GGA-PBEsol gives a (0001)-cut slab of Ir3Rh (roughly 11 angstroms thick) an a-axis lattice constant of 5.405 Å, a mean nearest-neighbor separation of 2.679 Å and a thickness between the outermost atoms of 8.789 Å.